{"compound": "ZrNbWN5", "space_group": "Cmc21", "method": "r²SCAN", "volume per atom [A^3/atom]": 13.2}
{"compound": "MgPo", "space_group": "F-43m", "method": "r²SCAN", "magnetic moment per atom [Bohr magnetons per atom]": 0.00}
{"compound": "AlSi₆", "space_group": "Imma", "method": "r²SCAN", "D_calc [g cm⁻³]": 2.31, "decomposition energy (negative if stable) [meV/atom]": 41, "cohesive energy per atom [eV per atom]": 4.47, "density of states at the Fermi level [per eV per atom]": 0.07}
{"compound": "Bi₂NiHfO₆", "space_group": "P2₁/c", "method": "r2SCAN+U+rVV10", "formation energy [eV per atom]": -2.03}
{"compound": "Os₂Si", "space_group": "C2/m", "method": "r²SCAN", "incompressibility [GPa]": 336}
{"compound": "Cu₃ZrO₄", "space_group": "P1", "method": "r²SCAN", "magnetic moment per atom [Bohr magnetons per atom]": 0.00}
{"compound": "Ti₆CuGa", "space_group": "P4/mmm", "method": "r²SCAN", "D_calc [g cm⁻³]": 5.44, "decomposition energy (negative if stable) [meV/atom]": 19, "cohesive energy per atom [eV per atom]": 4.55, "density of states at the Fermi level [per eV per atom]": 0.72}
{"compound": "GeRu₂O₅", "space_group": "P1̄", "method": "r²SCAN", "remark": "the magnetic order is undecided", "magnetic moment per atom [Bohr magnetons per atom]": 0.25}